Simulation summary

MnPtNi6 in Fm-3m, Mg substituting for Mn, 1 in 4 / PBEsol / density of states within about 0.4 eV of the Fermi level: 1.206 states/eV per atom / spin polarisation near the Fermi level: -30.65 % / net spin moment of the cell: 24.87 μB / largest spin moment on one atom: 3.421 μB
HfZr2N3 in P-3m1, substitutional carbon impurity at the nitrogen site (C_N) (next to 3 Hf and 3 Zr), sublattice concentration 1/12 / PBEsol / density of states within about 0.4 eV of the Fermi level: 0.302 states/eV per atom
CoNi3Si8 in Pmmm, neutral silicon vacancy (V_Si) (next to 4 Ni), supercell of 24 atoms / LDA / density of states within about 0.4 eV of the Fermi level: 0.263 states/eV per atom
Au2AgSn in P-6m2 / PBE / density of states within about 0.4 eV of the Fermi level: 0.447 states/eV per atom
Ti5CN4 in R-3m / WC / density of states within about 0.4 eV of the Fermi level: 0.386 states/eV per atom
AlB2-type tantalum diboride, substitutional lead impurity at the tantalum site (Pb_Ta), sublattice concentration 1/8 / LAK / density of states within about 0.4 eV of the Fermi level: 0.340 states/eV per atom
Ti3Co2NiSi3 in Amm2 / r2SCAN / density of states within about 0.4 eV of the Fermi level: 0.650 states/eV per atom
TaNb2V3N6 in P-6m2, substitutional carbon impurity at the nitrogen site (C_N) (next to 3 Nb and 3 Ta), doped with 16.7% carbon / revPBE / density of states within about 0.4 eV of the Fermi level: 0.328 states/eV per atom
B27 titanium monosilicide, neutral interstitial hydrogen (H_i), supercell of 32 atoms / PW91 / density of states within about 0.4 eV of the Fermi level: 0.418 states/eV per atom
HfWN2 in P-6m2, substitutional chlorine impurity at the nitrogen site (Cl_N), sublattice concentration 1/18 / PBE / density of states within about 0.4 eV of the Fermi level: 0.271 states/eV per atom
LiCd in Fd-3m / LDA / density of states within about 0.4 eV of the Fermi level: 0.325 states/eV per atom
AuInSn2 in P-6m2, Zn substituting for Au, 12.5% Zn / PBEsol / density of states within about 0.4 eV of the Fermi level: 0.448 states/eV per atom